Computed values

[MACE-MPA-0 (machine-learned potential)] Ru₆Ge₂Si (space group P-6): G_Hill = 70.90 GPa, polycrystalline Young's modulus (Hill) = 192.2 GPa, elastic stiffness coefficient c11 = 279.6 GPa, elastic stiffness coefficient c12 = 175.1 GPa, elastic stiffness coefficient c13 = 190.2 GPa, elastic stiffness coefficient c33 = 330.2 GPa
[PBEsol] BeMg₄Se₅ (space group I-4): CBM effective mass = 0.19 m_e
[B1WC] Zr₃S₂Se₄ (space group R3), 1.5 GPa: calculated smallest valence-to-conduction band gap at the same k-point = 1.917 eV
[HSE06] In₄Pd₄BiSb₃ (space group P-43m): DOS within ~0.4 eV of EF = 0.353 states/eV per atom